Simulation summary

At the HSE06 level, KSbS2 [P-3m1, no. 164] shows an elastic Debye temperature of 289.0 K.